Computed values

gaseous THF, name: tetrahydrofuran by G0W0@ωB97X-D3(BJ)//ωB97X-D3(BJ) (remark: not checked against measurements) -> vertical ionization energy from occupied level 11 (counted from the HOMO, degenerate levels as one) 23.8 eV, vertical ionization energy from occupied level 12 (counted from the HOMO, degenerate levels as one) 25.0 eV, vertical ionization energy from occupied level 13 (counted from the HOMO, degenerate levels as one) 31.2 eV
gaseous nPrNH2, name: propylamine by G0W0@ωB97X-D3(BJ)//ωB97X-D3(BJ) (remark: not checked against measurements) -> vertical ionization energy from occupied level 11 (counted from the HOMO, degenerate levels as one) 21.8 eV, vertical ionization energy from occupied level 12 (counted from the HOMO, degenerate levels as one) 24.7 eV, vertical ionization energy from occupied level 13 (counted from the HOMO, degenerate levels as one) 27.8 eV